Ru7Ni3 (space group Amm2), -1.6% biaxial strain in the (100) plane
functional: PET-OMat-S (machine-learned potential)
cell volume per atom: 13 A^3/atom

VTaO5 (space group P21/m), shear strain of +3.38% between the [010] and [001] directions
functional: DFT (PBE)
calculated Eg^dir: 1.649 eV

brannerite-type V2ZnO6
functional: DFT-LDA
CBM effective mass: 2.28 m₀

Ag4LaCaGe4 (space group C2/m)
functional: PET-OMAD-S (machine-learned potential)
cell volume per atom: 20 A^3/atom

Ni3Fe2 (space group R-3m)
functional: MACE-MPA-0 (machine-learned potential)
formation energy: 0.0 eV/atom

LiC (space group Immm), -2.25% (100) biaxial strain, out-of-plane dimension fixed
functional: DFT-LDA
CBM effective mass: 0.53 m₀

NiPd2CoGe4 (space group Pm), -1.5% (001) biaxial strain, out-of-plane dimension fixed
functional: DFT (PBE)
DOS within ~0.2 eV of EF: 0.319 states/eV per atom
strain energy: 7.031 meV per atom
⟨σ∥⟩ (tension positive): -5.090 GPa

BiHgAgS3 (space group Cc)
functional: PET-OMAD-S (machine-learned potential)
Hill-averaged shear modulus GH: 18.06 GPa
Young's modulus (Voigt–Reuss–Hill average): 47.09 GPa
Poisson's ratio νH in the Hill approximation: 0.304
longitudinal sound velocity vl (polycrystalline): 2.913 km s⁻¹
transverse wave speed cT in a polycrystalline solid: 1.547 km s⁻¹
Debye temperature (elastic): 182.3 K